Computed values

compound & case & method & remark & result \\
\hline
HfO2/SiO2 on Si0.5Ge0.5(001) pseudomorphically strained to Si & O atom (bonded to 1 Si at 1.60 Å and 2 Hf at 2.09 to 2.23 Å; 0.1 Å into the amorphous HfO2 from the SiO2/HfO2 interface nearest the channel's lower face) in a stack & r2SCAN ΔSCF on HSE06 geometries & atoms' shifts narrowly missed their lab check; one small model of the interface; the alloy is an ordered stand-in; includes this model's interface dipole & O 1s core-level shift (CLS) from the average BE inside the amorphous SiO2 covering the channel's upper face -0.58 eV \\
amorphous In-Ga mixed oxide with a molar In-to-Ga ratio of 2:1 & O atom (neighbours Ga at 1.79 Å (which has 4 O), In at 2.04 Å (5 O), In at 2.27 Å (4 O); 3.27 Å from the defect) at an O vacancy (charge 0; the missing O was bonded to 2 In and 1 Ga; nearest metals In at 1.7 Å, In at 1.9 Å, Ga at 2.0 Å, In at 3.6 Å and In at 3.8 Å) & LAK ΔSCF on r2SCAN geometries & not checked against measurements; a learned potential made the glass & oxygen 1s core-level binding energy minus its mean value in the film without defects -0.55 eV \\
amorphous In-Ga-Zn oxide (In:Ga:Zn = 2:1:1) & O atom (of a hydroxyl; neighbours In at 2.12 Å (which has 6 O), In at 2.12 Å (6 O); H at 0.966 Å; 0.97 Å from the defect) at interstitial H (charge +1; as a hydroxyl; nearest metals In at 2.5 Å, In at 2.5 Å, Ga at 2.5 Å, Ga at 2.5 Å and In at 2.9 Å) & LAK ΔSCF on r2SCAN geometries & a learned potential made the glass; without the cell's charged background, about 0.2 eV higher per unit of positive charge & oxygen 1s core-level binding energy minus its mean value in the film without defects 1.85 eV \\
hydroxylated α-Al2O3(0001), with 15.3 bridging OH per nm² & O atom (in a molecule with no bond to the surface; bonded to H and C; donating an H bond to O) of intact adsorbed EtCOOH, coverage 0.73 per nm² & r2SCAN ΔSCF on r2SCAN+rVV10 geometries & not checked against measurements & core-level O 1s binding-energy shift (relative to O bonded to H and C in gaseous EtCOOH) -2.49 eV; initial-state part of the O 1s shift (relative to O bonded to H and C in gaseous EtCOOH) -1.07 eV; final-state (screening) part of the O 1s shift (relative to O bonded to H and C in gaseous EtCOOH) -1.42 eV \\
amorphous In-Ga oxide (In:Ga = 1:1) & O atom (neighbours Ga at 1.88 Å (which has 4 O), Ga at 1.93 Å (4 O), Ga at 1.95 Å (4 O); 2.36 Å from the defect) at an O vacancy holding one H (charge +1; as H on metal; the missing O was bonded to 2 In and 2 Ga; nearest metals Ga at 2.1 Å, In at 2.2 Å, Ga at 2.4 Å, In at 2.9 Å and In at 3.4 Å) & LAK ΔSCF on r2SCAN geometries & not checked against measurements; a learned potential made the glass; the structure isn't a minimum in HSE06; without the cell's charged background, about 0.2 eV higher per unit of positive charge & oxygen 1s core-level binding energy minus its mean value in the film without defects 1.34 eV \\
amorphous In-Ga-Zn oxide (In:Ga:Zn = 1:3:2) & O atom (neighbours Ga at 1.82 Å (which has 4 O), Zn at 1.91 Å (4 O), Zn at 1.94 Å (4 O); 2.64 Å from the defect) at interstitial H (charge -1; as H on metal; nearest metals Zn at 1.6 Å, Ga at 1.9 Å, Ga at 2.7 Å, Zn at 2.7 Å and Zn at 3.6 Å) & HSE06 ΔSCF on r2SCAN geometries & not checked against measurements; a learned potential made the glass; usually not the lowest form at this charge; without the cell's charged background, about 0.2 eV higher per unit of positive charge & oxygen 1s core-level binding energy minus its mean value in the film without defects -0.83 eV \\
amorphous SiO2 sandwiched between TiN(001) electrodes with 1.7 additional O atoms/nm² & O atom (bonded to 2 Si at 1.61 to 1.66 Å with an angle of 138°; 2.4 Å from the defect's centre; 3.7 Å into the amorphous SiO2 from the electrode's outer plane) at an O vacancy (1.9 Å into the amorphous SiO2 from the electrode's outer plane) in a stack & r2SCAN ΔSCF & atoms' shifts narrowly missed their lab check; one small model of the interface; the shift's zero is unsure by a few tenths of an eV & O 1s binding energy shift with respect to the average in defect-free amorphous SiO2 at 3–5.5 Å from the metal -0.99 eV \\
SiO2 on InGaZnO4 (both amorphous) & O atom (bonded to 1 H at 0.99 Å and 2 In at 2.08 to 2.14 Å; bonded to the added H; 1.0 Å into the amorphous InGaZnO4 from the interface) at a Ga vacancy with added 2 H (charge -1; 2.4 Å into the amorphous InGaZnO4 from the interface) in a stack & r2SCAN ΔSCF on HSE06 geometries & atoms' shifts narrowly missed their lab check; one small model of the interface; includes a wider rearrangement of the stack; atoms move off their sites & O 1s core-level shift relative to the same atom in the defect-free structure 0.90 eV \\